Calculated properties

scheelite lutetium orthoniobate (+1% biaxial strain in the (001) plane) was studied in HSE06, where its theoretical bandgap energy equals 5.3 eV.

Within HSE06+D3(BJ), As2Sb2S3Te3 (R-3m) is found to have a theoretical bandgap energy of 0.0 eV.